Simulation summary

Crystal, Space group, System, Theory, Density of states within about 0.2 eV of the Fermi level [states/eV per atom]
(100) La4Cu2O surface, I4/mmm, slab thickness = 12.3 Å, r2SCAN+rVV10, 0.900
(110) YAgCu surface, I4mm, slab thickness = 12.5 Å, DFT (r2SCAN), 0.548